DFT results

r2SCAN with HSE06's shift predicts that a-Y₁₅.₄Nb₉.₉Hf₈.₉O₆₅.₈ (remark: a learned potential made the glass) has a theoretical Tauc gap of 4.48 eV and a refractive index at 633 nm of 2.070.
r2SCAN+rVV10 predicts that a-Si–Ca–O–N (33.7 at.% Si, 10.1 at.% Ca, 14.1 at.% O and 42.2 at.% N) (remark: a learned potential made the glass) has a density of 2.992 g/cm³, a Young's modulus of 172 GPa, a mean coordination of the cations of 4.52, a mean bond length of 1.979 Å and a formation energy of -1.65 eV/atom.
r2SCAN+rVV10 gives a-Si–Ca–O–N (32.9 at.% Si, 5.4 at.% Ca, 42.6 at.% O and 19.1 at.% N) (remark: a learned potential made the glass) a density of 2.673 g/cm³, a Young's modulus of 110 GPa, a mean coordination of the cations of 4.27, a mean bond length of 1.826 Å and a formation energy of -2.36 eV/atom.
r2SCAN with HSE06's shift gives a-Hf₁₅.₃Al₁₃.₁Zr₇.₁O₆₄.₅ (remark: a learned potential made the glass) a theoretical Tauc gap of 5.46 eV and a refractive index at 633 nm of 1.980.
r2SCAN meta-GGA gives a-Zr₂₅.₁Nb₇.₁O₆₇.₈ (remark: a learned potential made the glass) a static dielectric constant of 22.3.
r2SCAN with HSE06's shift gives a-AsSbTeSe (atomic ratio As:Sb:Te:Se = 22:21:34:23) (remark: a learned potential made the glass; this method failed a lab check: Tauc gap, between like materials) a theoretical Tauc gap of 0.826 eV.
r2SCAN+rVV10 predicts that amorphous Hf oxynitride with 42% N (remark: a learned potential made the glass) has a density of 10.04 g/cm³, a Young's modulus of 161 GPa, a mean coordination of the cations of 5.99, a mean bond length of 2.131 Å and a formation energy of -2.85 eV/atom.
r2SCAN+rVV10 predicts that a-GeAsS (atomic ratio Ge:As:S = 14:26:60) (remark: a learned potential made the glass) has a density of 2.972 g/cm³, a Young's modulus of 14.4 GPa, a mean coordination of 2.54, a mean bond length of 2.271 Å and a formation energy of -0.161 eV/atom.
r2SCAN with HSE06's shift predicts that a-Si₂₇Ba₉.₅O₆₃.₅ (remark: a learned potential made the glass) has a theoretical Tauc gap of 6.32 eV and a refractive index at 633 nm of 1.583.
r2SCAN with HSE06's shift gives a-Al–Hf–O–N (36.8 at.% Al, 4.5 at.% Hf, 47.5 at.% O and 11.1 at.% N) (remark: a learned potential made the glass) a theoretical Tauc gap of 4.83 eV and a refractive index at 633 nm of 1.825.
r2SCAN+rVV10 gives a-In₃₂.₄Zn₄.₇W₂.₄O₆₀.₅ (remark: a learned potential made the glass) a density of 6.839 g/cm³, a Young's modulus of 101 GPa, a mean coordination of the cations of 5.50, a mean bond length of 2.128 Å and a formation energy of -1.81 eV/atom.
r2SCAN+rVV10 predicts that a-Nb₁₅.₅Al₁₃.₂Ti₄.₃O₆₇.₁ (remark: a learned potential made the glass) has a density of 4.054 g/cm³, a Young's modulus of 102 GPa, a mean coordination of the cations of 5.20, a mean bond length of 1.903 Å and a formation energy of -3.03 eV/atom.
r2SCAN with HSE06's shift predicts that amorphous Hf36Al29Zr23Si12 oxide (remark: a learned potential made the glass) has a theoretical Tauc gap of 5.59 eV and a refractive index at 633 nm of 1.922.
r2SCAN with HSE06's shift gives a-Ga₁₆.₃Sn₁₄Zn₈.₆O₆₁.₁ (remark: a learned potential made the glass) a refractive index at 633 nm of 2.008.
r2SCAN meta-GGA gives a-Al₁₄.₅Hf₉.₃Nb₆.₉Si₃.₈O₆₅.₄ (remark: a learned potential made the glass) a static dielectric constant of 13.0.
r2SCAN meta-GGA gives a-Hf₂₅.₆Zr₃.₉Ta₃.₃O₆₇.₂ (remark: a learned potential made the glass) a static dielectric constant of 19.0.